Computed values

| crystal | case | theory | remark | result |
|---|---|---|---|---|
| CsCl-type NiAl(110) / about 10 Å of melt-quenched W2N / CsCl-type NiAl(110) junction | the lowest in energy of 3 small samples, listed from the bottom up, close-packed rows parallel | r2SCAN + Landauer transport | this method missed its lab check on sharp joins of pure metals; a learned potential made the glass; the film has reacted with the leads | specific resistance 2.94 fΩ m²; mean electron reflection probability 75.2 %; Landauer conductance per area 0.2559 ×10¹⁵ S/m² |
| the bcc Mo(001) / Ru-terminated CsCl-type RuAl(001) junction | listed from the bottom up, strained by up to 2.8%, close-packed rows parallel | LAK + Landauer transport | the same calculation in r2SCAN missed its lab check on sharp joins of pure metals; an idealized interface | specific resistance 4.16 fΩ m²; mean electron reflection probability (incident from the lower Mo) 84.0 %; mean electron reflection probability (incident from the upper RuAl) 84.7 %; Landauer conductance per area 0.2026 ×10¹⁵ S/m² |
| Σ43 (761)[-111] symmetric tilt grain boundary in bcc W | - | PBEsol with spin–orbit coupling + Landauer transport | the same calculation in r2SCAN missed its lab check | specific resistance 1.14 fΩ m²; mean electron reflection probability 46.4 %; Landauer conductance per area 0.4076 ×10¹⁵ S/m² |
| (41-51) twin boundary in WC-type WC | - | PBEsol + Landauer transport | the same calculation in r2SCAN missed its lab check on pure metals' clean boundaries | specific resistance 12.7 fΩ m²; mean electron reflection probability 79.4 %; Landauer conductance per area 0.06235 ×10¹⁵ S/m² |
| Σ5 (210)[001] symmetric tilt grain boundary in rock-salt TaC | - | LAK + Landauer transport | the same calculation in r2SCAN missed its lab check on pure metals' clean boundaries | specific resistance 2.32 fΩ m²; mean electron reflection probability 70.9 %; Landauer conductance per area 0.3060 ×10¹⁵ S/m² |
| fcc-Cu(111)/Si/fcc-Cu(111) with an interfacial Si areal density of 7.5 nm⁻² | listed from the bottom up, close-packed rows parallel, the two leads twinned | LAK + Landauer transport | the same calculation in r2SCAN missed its lab check on sharp joins of pure metals; an idealized interface; a lower structure may exist | specific resistance 0.309 fΩ m²; mean electron reflection probability 25.7 %; Landauer conductance per area 0.8308 ×10¹⁵ S/m² |
| (21-32) twin boundary of HCP Ti | - | PBEsol + Landauer transport | the same calculation in r2SCAN missed its lab check; its magnetic state is unsure | specific resistance 2.41 fΩ m²; mean electron reflection probability 60.6 %; Landauer conductance per area 0.2511 ×10¹⁵ S/m² |
| Σ59 (7-13)[11-2] symmetric tilt grain boundary in fcc Ir | - | PBEsol with spin–orbit coupling + Landauer transport | the same calculation in r2SCAN missed its lab check | specific resistance 0.654 fΩ m²; mean electron reflection probability 56.1 %; Landauer conductance per area 0.8576 ×10¹⁵ S/m² |
| Σ5 (001) twist grain boundary in bcc Mo | - | r2SCAN + Landauer transport | this method missed its lab check; may not be converged | specific resistance 1.12 fΩ m²; mean electron reflection probability 58.0 %; Landauer conductance per area 0.5194 ×10¹⁵ S/m² |
| the (11-22)[1-100] symmetric tilt grain boundary in hcp Re | - | PBEsol + Landauer transport | the same calculation in r2SCAN missed its lab check | specific resistance 0.807 fΩ m²; mean electron reflection probability 50.4 %; Landauer conductance per area 0.6249 ×10¹⁵ S/m² |
| (107)[010] symmetric tilt GB in C11b-structure WSi2 | - | PBEsol with spin–orbit coupling + Landauer transport | the same calculation in r2SCAN missed its lab check on pure metals' clean boundaries; sensitive to the cell, as the crystal has few channels; may not be converged | specific resistance 9.26 fΩ m²; mean electron reflection probability 59.8 %; Landauer conductance per area 0.06463 ×10¹⁵ S/m² |
| the Σ3 (55-1)/(117)[1-10] asymmetric tilt grain boundary in CsCl-type RuAl | - | r2SCAN + Landauer transport | this method missed its lab check on pure metals' clean boundaries | specific resistance 1.53 fΩ m²; mean electron reflection probability (incident from the (55-1) grain) 68.1 %; mean electron reflection probability (incident from the (117) grain) 65.8 %; Landauer conductance per area 0.4385 ×10¹⁵ S/m² |
| the (311) twin boundary in C11b MoSi2 | - | LAK + Landauer transport | the same calculation in r2SCAN missed its lab check on pure metals' clean boundaries; sensitive to the cell, as the crystal has few channels | specific resistance 15.0 fΩ m²; mean electron reflection probability 61.2 %; Landauer conductance per area 0.04074 ×10¹⁵ S/m² |
| the Σ3 (22-1)/(001)[1-10] asymmetric tilt grain boundary in CsCl-type RhAl | - | LAK + Landauer transport | the same calculation in r2SCAN missed its lab check on pure metals' clean boundaries | specific resistance 4.10 fΩ m²; mean electron reflection probability (incident from the (22-1) grain) 61.6 %; mean electron reflection probability (incident from the (001) grain) 65.7 %; Landauer conductance per area 0.1554 ×10¹⁵ S/m² |
| asymmetric 52.2° grain boundary (5 -11 3)/(-5 -9 7) (Σ31) in fluorite NiSi2 | - | r2SCAN + Landauer transport | this method missed its lab check on pure metals' clean boundaries | specific resistance 3.77 fΩ m²; mean electron reflection probability (incident from the (5 -11 3) grain) 67.0 %; mean electron reflection probability (incident from the (-5 -9 7) grain) 68.3 %; Landauer conductance per area 0.1795 ×10¹⁵ S/m² |
| the fcc Cu(111) / about 10 Å of melt-quenched W2N / fcc Cu(111) junction | the lowest in energy of 3 small samples, listed from the bottom up, close-packed rows parallel, the two leads twinned | r2SCAN + Landauer transport | this method missed its lab check on sharp joins of pure metals; a learned potential made the glass | specific resistance 2.57 fΩ m²; mean electron reflection probability 74.1 %; Landauer conductance per area 0.2883 ×10¹⁵ S/m² |
| Σ55 (756)[11-2] symmetric tilt grain boundary in fcc Rh | - | PBEsol + Landauer transport | the same calculation in r2SCAN missed its lab check | specific resistance 0.300 fΩ m²; mean electron reflection probability 39.9 %; Landauer conductance per area 1.331 ×10¹⁵ S/m² |
| bcc Mo(110) / 15 atomic planes of O-terminated monoclinic MoO2(010) / bcc Mo(110) junction | listed from the bottom up, matched at 12:3:12 surface cells, strained by up to 2.8%, each crystal's close-packed rows turned from the last one's by 12° then 12° | PBEsol + Landauer transport | the same calculation in r2SCAN missed its lab check on sharp joins of pure metals; an idealized interface; a layer is distorted or partly rebuilt; its magnetic state is unsure | specific resistance 4.44 fΩ m²; mean electron reflection probability 84.4 %; Landauer conductance per area 0.1901 ×10¹⁵ S/m² |
| hcp Ru bicrystal boundary of symmetric tilt type, GB plane (11-24), tilt axis [1-100] | - | r2SCAN + Landauer transport | this method missed its lab check; may not be converged | specific resistance 0.741 fΩ m²; mean electron reflection probability 56.6 %; Landauer conductance per area 0.7645 ×10¹⁵ S/m² |
| bcc Mo(110) / B32 LiAl(110) junction | listed from the bottom up, matched at 4:1 surface cells, strained by up to 0.3%, close-packed rows parallel | PBEsol + Landauer transport | the same calculation in r2SCAN missed its lab check on sharp joins of pure metals; an idealized interface | specific resistance 10.1 fΩ m²; mean electron reflection probability (incident from the lower Mo) 93.2 %; mean electron reflection probability (incident from the upper LiAl) 68.4 %; Landauer conductance per area 0.08037 ×10¹⁵ S/m² |
| the bcc Ta(110) / hcp Ru(0001) junction | mean of 3 small samples, listed from the bottom up, matched at 9:11 surface cells, strained by up to 0.1%, each crystal's close-packed rows turned from the last one's by 5°, with about 25% of the atoms exchanged at random between the two interfacial planes | r2SCAN + Landauer transport | this method missed its lab check on sharp joins of pure metals; the mixing is imposed, and needn't be stable | specific resistance 0.797 fΩ m² |
| the bcc Mo(110) / CsCl-type RhAl(110) junction | listed from the bottom up, matched at 4:2 surface cells, strained by up to 2.9%, close-packed rows parallel | r2SCAN + Landauer transport | this method missed its lab check on sharp joins of pure metals; an idealized interface | specific resistance 3.97 fΩ m²; mean electron reflection probability (incident from the lower Mo) 85.7 %; mean electron reflection probability (incident from the upper RhAl) 55.9 %; Landauer conductance per area 0.1783 ×10¹⁵ S/m² |
| the fcc Ir(111) / about 10 Å of melt-quenched W2C / fcc Ir(111) junction | the lowest in energy of 3 small samples, listed from the bottom up, close-packed rows parallel, the two leads aligned | PBEsol + Landauer transport | the same calculation in r2SCAN missed its lab check on sharp joins of pure metals; a learned potential made the glass | specific resistance 2.69 fΩ m²; mean electron reflection probability 83.9 %; Landauer conductance per area 0.3115 ×10¹⁵ S/m² |
| the Σ41 (443)[1-10] symmetric tilt grain boundary in CsCl-type IrAl | - | r2SCAN + Landauer transport | this method missed its lab check on pure metals' clean boundaries; may depend on the cell's size; may not be converged | specific resistance 8.42 fΩ m²; mean electron reflection probability 72.3 %; Landauer conductance per area 0.08587 ×10¹⁵ S/m² |
| the Σ9 (111)/(-1-15)[1-10] asymmetric tilt grain boundary in CsCl-type NiAl | - | r2SCAN + Landauer transport | this method missed its lab check on pure metals' clean boundaries | specific resistance 0.906 fΩ m²; mean electron reflection probability (incident from the (111) grain) 50.6 %; mean electron reflection probability (incident from the (-1-15) grain) 46.2 %; Landauer conductance per area 0.5340 ×10¹⁵ S/m² |
| NiSi(010)/B/NiSi(010) sandwich (MnP-type NiSi, 7 B atoms per nm²) | listed from the bottom up, close-packed rows parallel | r2SCAN + Landauer transport | this method missed its lab check on sharp joins of pure metals; an idealized interface | specific resistance 1.61 fΩ m²; mean electron reflection probability 47.4 %; Landauer conductance per area 0.2934 ×10¹⁵ S/m² |
| C54 TiSi2(001) / 3 atomic planes of Ta-terminated rock-salt TaN(111) / bcc Mo(110) junction | listed from the bottom up, matched at 6:14:16 surface cells, strained by up to 2.5%, each crystal's close-packed rows turned from the last one's by 18° then 0°, with a the shortest axis and c the longest | PBEsol + Landauer transport | the same calculation in r2SCAN missed its lab check on sharp joins of pure metals; an idealized interface | specific resistance 2.53 fΩ m²; mean electron reflection probability (incident from the lower TiSi2) 52.2 %; mean electron reflection probability (incident from the upper Mo) 78.1 %; Landauer conductance per area 0.2576 ×10¹⁵ S/m² |
| the fcc Cu(111) / MnP-type PtSi(010) junction | listed from the bottom up, matched at 24:4 surface cells, strained by up to 1.2%, each crystal's close-packed rows turned from the last one's by 8° | LAK + Landauer transport | the same calculation in r2SCAN missed its lab check on sharp joins of pure metals; an idealized interface | specific resistance 1.23 fΩ m²; mean electron reflection probability (incident from the lower Cu) 68.7 %; mean electron reflection probability (incident from the upper PtSi) 17.0 %; Landauer conductance per area 0.3486 ×10¹⁵ S/m² |
| the Σ37 (750)[001] symmetric tilt grain boundary in bcc Nb | - | LAK + Landauer transport | the same calculation in r2SCAN missed its lab check | specific resistance 0.497 fΩ m²; mean electron reflection probability 48.0 %; Landauer conductance per area 0.9645 ×10¹⁵ S/m² |
| C11b MoSi2(110) / 4 atomic planes of bcc Mo(110) / C11b MoSi2(110) junction | listed from the bottom up, matched at 4:10:4 surface cells, strained by up to 0.9%, each crystal's close-packed rows turned from the last one's by 4° then 4° | r2SCAN + Landauer transport | this method missed its lab check on sharp joins of pure metals; an idealized interface; sensitive to the cell, as the crystal has few channels | specific resistance 20.2 fΩ m²; mean electron reflection probability 69.5 %; Landauer conductance per area 0.03443 ×10¹⁵ S/m² |
| Σ35 (513)[11-2] symmetric tilt grain boundary in fluorite CoSi2 | - | PBEsol + Landauer transport | the same calculation in r2SCAN missed its lab check on pure metals' clean boundaries | specific resistance 2.76 fΩ m²; mean electron reflection probability 69.1 %; Landauer conductance per area 0.2503 ×10¹⁵ S/m² |
| the B20 CoSi(001) / 7 atomic planes of N-terminated rock-salt TaN(111) / B20 CoSi(001) junction | listed from the bottom up, matched at 5:12:5 surface cells, strained by up to 2.7%, each crystal's close-packed rows turned from the last one's by 7° then 7° | LDA + Landauer transport | the same calculation in r2SCAN missed its lab check on sharp joins of pure metals; an idealized interface; a layer is distorted or partly rebuilt; may not be converged; sensitive to the cell, as the crystal has few channels; its magnetic state is unsure; a lower structure may exist | specific resistance 36.7 fΩ m²; mean electron reflection probability 75.1 %; Landauer conductance per area 0.02044 ×10¹⁵ S/m² |